{"compound": "gaseous XeF⁻", "system": "singlet, in loosely held pieces, anion of: xenon monofluoride", "method": "ωB97X-D3(BJ)", "Xe-F distance [Å]": 3.026}
{"compound": "gaseous XeF2⁻", "system": "doublet, anion of: xenon difluoride", "method": "ωB97X-D3(BJ)", "Xe-F distance (center to ligand) [Å]": 2.429, "F-Xe-F angle [degrees]": 180}